{"formula": "BaHfTe₃", "sg": "#194", "xc": "HSEsol", "ρ_calc [g/cc]": 6.89, "ΔE vs. competing phases [meV/atom]": 87}
{"formula": "YNi2B3", "sg": "I4/mmm", "xc": "r2SCAN", "ρ_calc [g/cc]": 5.89, "ΔE vs. competing phases [meV/atom]": 154, "atomisation energy per atom [eV/atom]": 5.76, "total DOS at the Fermi energy [per eV per atom]": 0.30}
{"formula": "BiCuLi₃O₅", "sg": "#2", "xc": "r2SCAN", "ρ_calc [g/cc]": 6.17, "ΔE vs. competing phases [meV/atom]": 50, "atomisation energy per atom [eV/atom]": 3.96}
{"formula": "Ca₃GeN", "sg": "#221", "xc": "r2SCAN", "ρ_calc [g/cc]": 3.12, "ΔE vs. competing phases [meV/atom]": -21, "atomisation energy per atom [eV/atom]": 3.85, "total DOS at the Fermi energy [per eV per atom]": 0.59}
{"formula": "BaSi₆", "sg": "#63", "xc": "r2SCAN", "ρ_calc [g/cc]": 3.62, "ΔE vs. competing phases [meV/atom]": 104, "atomisation energy per atom [eV/atom]": 4.38, "total DOS at the Fermi energy [per eV per atom]": 0.34}
{"formula": "CrVAsO6", "sg": "C2", "xc": "r2SCAN", "ρ_calc [g/cc]": 5.25, "ΔE vs. competing phases [meV/atom]": 86, "atomisation energy per atom [eV/atom]": 5.12}
{"formula": "AgCoF₃", "sg": "#11", "xc": "r²SCAN+U", "ρ_calc [g/cc]": 5.99, "ΔE vs. competing phases [meV/atom]": 13}
{"formula": "Ni₂Y", "sg": "#191", "xc": "r2SCAN", "ρ_calc [g/cc]": 6.69, "ΔE vs. competing phases [meV/atom]": 28, "atomisation energy per atom [eV/atom]": 4.82, "total DOS at the Fermi energy [per eV per atom]": 0.35}
{"formula": "Co2OsPd2", "sg": "P63/mmc", "xc": "r2SCAN", "ρ_calc [g/cc]": 13.05, "atomisation energy per atom [eV/atom]": 5.06, "total DOS at the Fermi energy [per eV per atom]": 0.837}
{"formula": "GeLi₅N₃", "sg": "#44", "xc": "r²SCAN+rVV10", "ρ_calc [g/cc]": 3.09, "ΔE vs. competing phases [meV/atom]": 14, "atomisation energy per atom [eV/atom]": 3.59, "experiment": "GeLi5N3 (cubic, Ia-3): density = 2.95 g/cm³"}
{"formula": "BYF (BaY₂F₈)", "sg": "#12", "xc": "r²SCAN+rVV10", "ρ_calc [g/cc]": 5.11, "ΔE vs. competing phases [meV/atom]": -2, "atomisation energy per atom [eV/atom]": 6.12, "experiment": "density = 5.08 g/cm³"}
{"formula": "Rb2NiSb2", "sg": "Cmcm", "xc": "r²SCAN+rVV10", "ρ_calc [g/cc]": 4.73, "ΔE vs. competing phases [meV/atom]": 33, "atomisation energy per atom [eV/atom]": 2.85}
{"formula": "Sr2Mn5As4F2", "sg": "P-4m2", "xc": "r2SCAN", "ρ_calc [g/cc]": 5.06, "atomisation energy per atom [eV/atom]": 4.06}
{"formula": "B₂LiN₂", "sg": "#12", "xc": "r2SCAN", "ρ_calc [g/cc]": 2.11, "atomisation energy per atom [eV/atom]": 5.76}
{"formula": "ScNi2Sn", "sg": "P63/mmc", "xc": "r2SCAN", "ρ_calc [g/cc]": 7.40, "ΔE vs. competing phases [meV/atom]": 14, "atomisation energy per atom [eV/atom]": 4.67, "total DOS at the Fermi energy [per eV per atom]": 0.57}
{"formula": "BrI₄NbZr", "sg": "#2", "xc": "r²SCAN+D4", "ρ_calc [g/cc]": 5.47, "ΔE vs. competing phases [meV/atom]": 16}
{"formula": "LiPbRh", "sg": "#62", "xc": "r2SCAN", "ρ_calc [g/cc]": 10.12, "atomisation energy per atom [eV/atom]": 3.56, "total DOS at the Fermi energy [per eV per atom]": 0.48}
{"formula": "vanadium dioxide(M1)", "sg": "#14", "xc": "r²SCAN+U", "ρ_calc [g/cc]": 4.65, "ΔE vs. competing phases [meV/atom]": -9, "experiment": "density = 4.65 g/cm³"}
{"formula": "Ba₄F₂Fe₄O₉", "sg": "#5", "xc": "r2SCAN", "ρ_calc [g/cc]": 5.97, "atomisation energy per atom [eV/atom]": 5.38}
{"formula": "CaNpF6", "sg": "P-6m2", "xc": "r2SCAN", "ρ_calc [g/cc]": 6.59, "ΔE vs. competing phases [meV/atom]": 92, "atomisation energy per atom [eV/atom]": 5.46}
{"formula": "LiTe₂Ti", "sg": "#164", "xc": "PBE", "ρ_calc [g/cc]": 5.44, "ΔE vs. competing phases [meV/atom]": 22, "atomisation energy per atom [eV/atom]": 3.76, "total DOS at the Fermi energy [per eV per atom]": 0.38}
{"formula": "NiSb₂V₂", "sg": "#187", "xc": "r²SCAN+rVV10", "ρ_calc [g/cc]": 7.61, "atomisation energy per atom [eV/atom]": 4.30, "total DOS at the Fermi energy [per eV per atom]": 0.654}
{"formula": "BiO₄Os", "sg": "#63", "xc": "r2SCAN", "ρ_calc [g/cc]": 9.73, "ΔE vs. competing phases [meV/atom]": 11, "atomisation energy per atom [eV/atom]": 4.85}
{"formula": "CsHoS₂", "sg": "#140", "xc": "r²SCAN+rVV10", "ρ_calc [g/cc]": 4.75, "ΔE vs. competing phases [meV/atom]": 266}